DFT results

Calculations on IrTi3Sr4O12 (P4/m) with DFT-r2SCAN yield a calculated band gap of 0.29 eV.

With r2SCAN+U, we obtain for Ba3V4P6O24 (P2_1) an electron mass (at 5° from the normal to the ab plane) of 23 m_e.